Calculations on the etch step *Si + *NH2 + HBr(g) → *Si-Br + NH3(g) (HBr turning NH2 into NH3; once the site has reacted with 2 HBr) on clean (0001)-oriented β-Si3N4 surface (cell area 1.50 nm²) with transition-state theory on RPBE//r2SCAN+rVV10 (remark: not checked against measurements; the surface is metastable, as it has a lower form) yield a log10 of the rate of crossing the barrier in s⁻¹ (from the gas at 1 Torr, per free site, 250 °C) of -2.1, a log10 of the rate of crossing the barrier in s⁻¹ (from the gas at 1 Torr, per free site, 600 °C) of 0.0, a log10 of the rate constant of crossing the barrier in s⁻¹ (from the adsorbed state, 25 °C) of 1.8 and a log10 of the rate constant of crossing the barrier in s⁻¹ (from the adsorbed state, 250 °C) of 6.6. Calculations on the reaction O-GaEt(OH)* + H2O → O-Ga(OH)2* + C2H6 (co-reactant's ligand exchange; following O-H* + GaEt3 → O-GaEt2* + C2H6 and then O-GaEt2* + H2O → O-GaEt(OH)* + C2H6; the grafted Ga is bonded to one O and one OH of the surface) on α-cristobalite SiO2(101) with 4.9 single silanols per nm² (1.63 nm² cell) with transition-state theory on HSE06-D3(BJ)//r2SCAN+rVV10 with a CCSD(T) cluster correction (remark: r2SCAN+rVV10 missed its lab check on barriers; a higher saddle may lie on the way) yield a log10 of the rate of crossing the barrier in s⁻¹ (from the gas at 1 Torr, per free site, 200 °C) of -9.5, a log10 of the rate of crossing the barrier in s⁻¹ (from the gas at 1 Torr, per free site, 300 °C) of -7.4, a log10 of the rate of crossing the barrier in s⁻¹ (from the gas at 1 Torr, per free site, 400 °C) of -5.9, a log10 of the rate constant of crossing the barrier in s⁻¹ (from the adsorbed state, 100 °C) of -13.1, a log10 of the rate constant of crossing the barrier in s⁻¹ (from the adsorbed state, 200 °C) of -7.5 and a log10 of the rate constant of crossing the barrier in s⁻¹ (from the adsorbed state, 300 °C) of -3.8.